First-principles data

compound	symmetry	functional	remark	energy of mixing from YClBr2 and LuClBr2 in the C2/m structure [meV/atom]
YLuCl₂Br₄	C2, No. 5	HSE12s	doubtful: it includes the strain energy of another functional's geometry	0.105